Computed values

With PBEsol+D3(BJ), we obtain for SrLa2ZnO5 (I4/mcm) a hole mass (harmonic mean over directions) of 1.006 m_e.